Calculated properties

Compound; Space group; System; Functional; Remark; Result
β-gallia; C2/m; Si substituting for Ga (Si_Ga), 1 × 10²⁰ defects per cm³ on tetrahedral gallium sites, each of charge +1, excluding scattering by free electrons and holes; HSE06 (partly with r2SCAN force constants) + T-matrix and Boltzmann transport; "the same calculation in r2SCAN missed its lab check on dopants that give free carriers; the longest shear waves are probably too slow"; mean phonon-defect scattering rate τ⁻¹ at 1 THz from the mass perturbation VM alone 0.027 ns⁻¹
bare Cu(111); -; "reaction [C4H10O3P]* + Ru(dmbd)(CO)3 → [C4H10O3P]Ru(dmbd)(CO)2* + CO (Ru(dmbd)(CO)3 = tricarbonyl(2,3-dimethylbutadiene)ruthenium) at a full inhibitor layer of butylphosphonic acid (bound by BuPO3H2 → PC4H10O3* + ½ H2; 5.4 per nm²), less one molecule per cell,, 1.48 nm² cell, gas at 10 Pa"; transition-state theory on optB88-vdW//r2SCAN+rVV10; "not checked against measurements; from a constrained structure, not a true saddle; the final products' energy is unknown; the reference layer relaxed to a lower form; with estimated vibrations"; "log10 of the net rate per site in s⁻¹ at 150 °C, ignoring competing reactions -36.3; log10 of the net rate per site in s⁻¹ at 250 °C, ignoring competing reactions -30.0; log10 of the net rate per site in s⁻¹ at 350 °C, ignoring competing reactions -25.8"
a-SiO2 with an OH site density of 4.1 sites/nm²; -; reaction O-H* + Hf(NO3)4 → O-Hf(NO3)3* + HNO3, supercell area 1.45 nm², p_gas = 10 Pa; transition-state theory on optB88-vdW//r2SCAN+rVV10; "r2SCAN+rVV10 missed its lab check on sticking probabilities; one patch of a glass that a learned potential made; the slab has a lower form"; "log10 of the net rate per site in s⁻¹ at 150 °C, ignoring competing reactions 0.1; log10 of the net rate per site in s⁻¹ at 250 °C, ignoring competing reactions 1.6; log10 of the net rate per site in s⁻¹ at 350 °C, ignoring competing reactions 1.0; log10 of the net rate per site in s⁻¹ at 450 °C, ignoring competing reactions 0.6"
H/Si0.5Ge0.5(100)-(2×1) with two H per dimer, one on each atom; -; reacted F2 (split into 2 × F (on Si)), adsorption density 0.82 nm⁻²; r2SCAN on r2SCAN+rVV10 geometries; "one random arrangement of the alloy; other products may be lower"; vacuum-level shift upon adsorption (vs. the adsorbate-free surface) 0.20 eV
Si3H8 adsorbed on Si-terminated TaSi2(10-12); -; -; detailed balance with unit sticking on rev-vdW-DF2; "this method missed its lab check on binding energies; some starts fell apart, so it may be short-lived"; "log10 of the rate constant for desorption in s⁻¹ at 200 °C 6.3; log10 of the rate constant for desorption in s⁻¹ at 300 °C 8.4; log10 of the rate constant for desorption in s⁻¹ at 400 °C 9.8"
Ge(111), with one H on each top Ge atom; -; etch step (*Ge)3GeH + H2O(g) + H2O(g) → (*Ge)3Ge(OH) + H2(g) + H2O(g) (H2O replacing H, with a second H2O as the proton's relay), 1.25 nm² cell; r2SCAN+rVV10; this method missed its lab check on barriers; "reaction barrier measured from the adsorbed initial state 1.55 eV; ΔE‡ measured from the separated reactants 1.02 eV; E(TS) − E(adsorbed products) 1.43 eV; overall activation barrier including desorption (largest uphill energy difference from any state to a later one) 1.55 eV"
gaseous Mo(MeCp)⁺; -; triplet, cation of: (methylcyclopentadienyl)molybdenum; PBE0-D3(BJ)//ωB97X-D3(BJ); the singlet is spin-contaminated, so the true gap is probably about twice this; relative electronic energy of the singlet (triplet = 0) 0.31 eV
regular Hf-O bond near the a-HfO2/a-SiO2 interface; -; 2.1 Å into the amorphous HfO2 from interface 1, total charge 0, reaction: among the atoms of Hf-O + NH3, a step that breaks Hf-O, Hf-O, Hf-O, Hf-O, Hf-O, Hf-O, Hf-O and N-H and forms Hf-O, Hf-N, Hf-O and O-H; RPBE; "one path at one site in one model; an end point may not be fully relaxed; not checked against measurements"; energy change of the reaction (products minus reactants) 2.53 eV
wurtzite AlN alloyed with Lu at 8.33% of the cation sites; -; (0001) film, +1% epitaxial strain, one Al44Lu4N48 SQS supercell; r2SCAN+rVV10; -; "average Bader charge per Al atom 2.50 e; average Bader charge per Lu atom 1.94 e; average Bader charge per N atom -2.45 e"
Al3 Lu1; Pm-3m; -; r2SCAN + defect scattering theory; "not checked against measurements; this defect holds the excess only above a site fraction of about 7e-08 at 400 °C"; ρ0 per at.% excess Lu (dilute limit, Lu_Al antisites) 17.1 μΩ·cm
adlayer of CH3C on the Si-terminated (111) surface of C54 TiSi2; -; supercell area of 1.36 nm²; rev-vdW-DF2; "the surface itself rearranges; at best metastable in rev-vdW-DF2"; "WF at 10.3 per nm² 3.73 eV; average Bader charge per adsorbate at a coverage of 10.3 nm⁻² -1.71 e"
freestanding (100)-oriented film of TiO2 in the α-PbO2 structure (Pbcn, 10 cation layers thick); -; Miller indices referred to a 4.5 × 5.5 × 4.9 Å cell, clean surface; r2SCAN+rVV10; "the same calculation in HSE06 missed its lab check; the k-mesh can miss a band edge"; E_vac − E_VBM(bulk) averaged over both surfaces 8.15 eV
clean monoclinic HfO2(-111) slab; -; F atom (bonded to Hf of the surface) of reacted SiF4 (split into F3Si (on Hf and O) and F (on Hf)), adsorption density 0.76 nm⁻²; PBEsol ΔSCF on r2SCAN+rVV10 geometries; "not checked against measurements; other products may be lower"; F 1s BE shift (reference: F attached to Si in SiF4 vapor) -5.25 eV
hydroxylated monoclinic ZrO2 (-111) facet with 4.5 μ-OH groups per nm²; -; "surface Zr atom (bonded to 6 O, and to S of the adsorbate; 1.7 Å below the adsorbate-free surface's top heavy atom; one of 2 alike) beside the adsorbed product of the step OH* + EtSH → SEt* + H2O, adsorption density 0.75 nm⁻²"; HSE06 ΔSCF on r2SCAN+rVV10 geometries; "its lab check passed, but had no case like this; the product may have lower forms; less sure for a transition metal in a compound"; ΔBE(Zr 3d5/2) vs. the substrate peak -0.11 eV
amorphous In-Zn-O with In:Zn = 1:3; -; "Zn atom (bonded to 4 O; to 5 O without the defect; 2.62 Å from the defect) at interstitial H (charge -1; as a hydroxyl; nearest metals Zn at 2.2 Å, In at 2.4 Å, Zn at 2.5 Å, In at 2.6 Å and Zn at 2.6 Å)"; r2SCAN meta-GGA; "such values missed their lab check; a learned potential made the glass; it may ionize in a larger cell; metals trap two of the electrons, and in HSE06 such forms are almost never as stable as charge +1; includes a lasting rearrangement of the glass"; "⁶⁷Zn quadrupolar coupling constant C_Q -10.6 MHz; quadrupolar asymmetry parameter ηQ 0.81"
MgO; Fm-3m; vacancy of O next to a vacancy of O, in its lowest form at each charge; r2SCAN meta-GGA; "the pair may not be bound; a doubtful electronic state; not checked against measurements"; "minimum principal component of the elastic dipole tensor, charge state +2, Fermi level at the valence band maximum (positive for expansion) 6.9 eV; middle principal elastic dipole moment at charge +2, Fermi level at VBM (sign convention: positive expands the crystal) 7.4 eV; largest principal elastic dipole component, q = +2, Fermi level referenced to and set at the VBM (positive sign for lattice dilation) 7.9 eV"
pristine α-Al2O3(0001); -; etch step PF3(g) → F (on 1 Al) + PF2 (on 1 Al and 1 O) (PF3 breaking its P-F bond), cell area 1.37 nm²; transition-state theory on rev-vdW-DF2//r2SCAN+rVV10; not checked against measurements; "log10 of the reaction rate per free site in s⁻¹ from the gas phase at 1 Torr and 600 °C 3.5; log₁₀ of the surface reaction rate constant k (s⁻¹) from the adsorbed state at 25 °C 8.7; log₁₀ of the surface reaction rate constant k (s⁻¹) from the adsorbed state at 250 °C 10.0; log₁₀ of the surface reaction rate constant k (s⁻¹) from the adsorbed state at 600 °C 10.7"
amorphous InGaZnO4 of low density (5.53 g/cm³); -; "In atom (bonded to 6 O; 2.64 Å from the defect) at an O vacancy holding two H (charge +2; as one H on metal and a hydroxyl; the missing O was bonded to 2 In, 1 Ga and 1 Zn; nearest metals Ga at 1.7 Å, Zn at 2.0 Å, In at 2.6 Å, In at 2.9 Å and Ga at 3.1 Å)"; HSE06 on r2SCAN geometries; "such values missed their lab check, which had only other elements; a learned potential made the glass"; quadrupole coupling constant C_Q of ¹¹⁵In -479 MHz
amorphous Si3N4 surface with 4.3 NH2 nm⁻² and 4.3 NH nm⁻²; -; "reaction Ru(tmm)(CO)3 → Ru(tmm)(CO)2* + CO (Ru(tmm)(CO)3 = tricarbonyl(trimethylenemethane)ruthenium) at a full inhibitor layer of methanesulfonic acid (bound by MeSO3H + NH2* → CH3SO3* + NH3; 3.4 per nm²), less one molecule per cell,, surface cell area 1.16 nm²"; r2SCAN+rVV10; "an unconfirmed saddle; one patch of a glass that a learned potential made; the slab has a lower form"; "Ru–N distance between the reacting atoms in the transition state 3.11 Å; Ru–C distance between the reacting atoms in the transition state 2.84 Å"
CH3NCH* dissociation to CH3N* and CH* on Si-precovered, Si-terminated CoSi2(111) (13.5 added atoms/nm²); -; supercell area of 1.12 nm²; optB88-vdW//rev-vdW-DF2; "the same calculation in rev-vdW-DF2 missed its lab check on clean surfaces' barriers; the surface itself rearranges"; "energy barrier for the surface reaction from the adsorbed initial state 1.20 eV; reverse reaction barrier with respect to separately adsorbed products 2.02 eV; coverage-induced shift of the transition-state energy from its clean-surface value, both relative to the gas phase -0.26 eV"
amorphous Si28B6P4O75 (BPSG, 3 B : 2 P : 14 Si); -; one HF molecule, most stable location in one simulation box, center-to-nearest-atom distance in undisturbed glass: 2.12 Å, shortest contact: H···O 1.47 Å; r2SCAN+rVV10; "not checked against measurements; the glass is a bond-switching model; for the intact gas, which may also react with the glass"; "E(host + dissolved gas) − E(host) − E(free gas) -0.56 eV; zero-point energy (ZPE) contribution to the energy of solution 0.08 eV"
the gas-phase ion-pair formation e⁻ + SbO2Br → SbO2⁺ + Br⁻ + e⁻; -; -; CCSD(T)//ωB97X-D3(BJ); "not checked against measurements; a ground state's spin is unsure"; thermochemical threshold at 0 K 9.13 eV
bare Ru(0001); -; "reaction Ru(EtCp)(dmpd) → C14H19Ru* + H* (by C-H scission; Ru(EtCp)(dmpd) = (2,4-dimethylpentadienyl)(ethylcyclopentadienyl)ruthenium) at a full inhibitor layer of aniline (bound by aniline → C6H6N* + ½ H2; 1.9 per nm²), 1.57 nm² cell"; r2SCAN+rVV10; -; "q_Bader of the reacting Ru atom at the transition state 0.07 e; q_Bader of the reacting C atom at the transition state -0.23 e; q_Bader of the reacting H atom at the transition state 0.00 e"
gas-phase dissociative ionization e⁻ + Si(nBu)Cl3 → Si(nBu)Cl2 + Cl⁺ + 2 e⁻; -; -; B2GP-PLYP-D3(BJ)//ωB97X-D3(BJ); not checked against measurements; thermochemical threshold at 0 K 17.63 eV